Calculated properties

r²SCAN gives ScNb2N2H (space group P-3m1) a mass density of 6.81 g/cc, an E_hull (compound itself excluded from the hull) of -6 meV per atom, a cohesive energy per atom of 6.15 eV per atom and an electronic DOS g(E_F) of 0.11 per eV per atom. r2SCAN+U gives Cu3O4 (space group Cmmm) a volume per atom of 12.5 Å³ per atom. r²SCAN gives BaB4O7 (barium tetraborate) (space group P2_12_12) an enthalpy of formation of -2.79 eV per atom. HSE06 predicts that CaAl9Bi2Sb7Te (space group R3m) has a computed lowest direct bandgap of 1.13 eV. r²SCAN gives Mg3Zr9C2N10 (space group P-3m1) an enthalpy of formation of -1.67 eV per atom. a fit to the RPA's screening (on r2SCAN's bands) predicts that Zr(SeO3)2 (zirconium selenite) (space group R-3) has a range-separation parameter μ of 1.30 Å⁻¹. r²SCAN gives Po2Te (space group C2/m) an enthalpy of formation of -0.01 eV per atom. perturbation theory (r2SCAN) gives LiZrPtIn (space group F-43m) (temperature: 600, bands: hse06, carriers: holes, doping: 19) an AMSET input high-frequency relative permittivity of 16.9. HSE06 predicts that ZnS (space group P42/mnm) (wavelength: 193) has a refractive index n at 193 nm from the HSE06 band structure of 2.74 and a double refraction at 193 nm calculated from HSE06 hybrid-functional bands of 0.469. r²SCAN gives MgGa2N2 (space group P3m1) a mass density of 5.00 g/cc, an E_hull (compound itself excluded from the hull) of 112 meV per atom and a cohesive energy per atom of 3.94 eV per atom. r2SCAN+U predicts that MnRh2O4 (space group Pnma) has an incompressibility of 217 GPa. r²SCAN gives ordered Sr0.5Ca0.5Ta2Si4O14 (space group P1) a modulus of rigidity (G) of 54 GPa and an E of 135 GPa. r²SCAN gives CsGa2F6 (space group Fd-3m) a volume per atom of 16.2 Å³ per atom. r2SCAN, from the optical spectrum predicts that CaLuHf2N4 (space group P2/m) has a free-carrier plasma energy of 5.03 eV. In the lab, Li (Im-3m) shows a density of 0.534 g/cm³ (specific gravity) and a cohesive energy of 38 kcal/mol (bcc). r²SCAN gives bcc elemental lithium a mass density of 0.55 g/cc, a cohesive energy per atom of 1.58 eV per atom and an electronic DOS g(E_F) of 0.433 per eV per atom. r²SCAN gives LiAg2AsTeS3 (space group Pmn2_1) a mass density of 4.48 g/cc, an E_hull (compound itself excluded from the hull) of 80 meV per atom and a cohesive energy per atom of 3.00 eV per atom.